First-principles data

[r2SCAN ΔSCF] a-InGaZnO4 obtained at a quenching rate of 270 K ps⁻¹, In atom (with a share of the trapped electrons; neighbours O at 2.15, 2.16, 2.27, 2.34 and 2.37 Å; nearest metal Ga at 2.60 Å; 2.34 Å from the defect) at an O vacancy holding one H (charge -1; as H on metal; the missing O was bonded to 1 In, 1 Ga and 2 Zn; nearest metals Ga at 1.9 Å, Zn at 2.1 Å, In at 2.3 Å, Ga at 2.4 Å and Zn at 2.5 Å) (remark: not checked against measurements; a learned potential made the glass; metals trap two of the electrons, and in HSE06 such forms are almost never as stable as charge +1; without the cell's charged background, about 0.2 eV higher per unit of positive charge): core-level In 3d binding-energy shift (relative to its element's mean in the defect-free film) = -0.72 eV